Calculated properties

## Ag20Ge10OS20 in P-1
HSE results
computed SOC-corrected band gap: 1.46 eV
density ρ: 5.13 g cm⁻³
energy relative to competing phases: 12 meV per atom

## PbLa3Mo6O24 in P1
r2SCANh results
computed SOC-corrected band gap: 2.13 eV
density ρ: 5.18 g cm⁻³
energy relative to competing phases: 32 meV per atom

## Mg31SnTe24S8 in Cmm2
HSEsol results
computed SOC-corrected band gap: 2.42 eV
density ρ: 3.59 g cm⁻³
energy relative to competing phases: 57 meV per atom

## Li10Ca4CdSi5S20 in I222
HSE results
computed SOC-corrected band gap: 2.63 eV